MnZnTe2 (No. 115) by DFT (PBEsol) (remark: not the ground state) -> magnetic moment 1.2 μB per atom